Calculations on In3 Nb12 Ta1 (Pmmm) with DFT-r2SCAN yield a reflectance at 450 nm of 56 %, a reflectance at 550 nm of 59 %, a reflectance at 633 nm of 61 % and a reflectance at 650 nm of 62 %.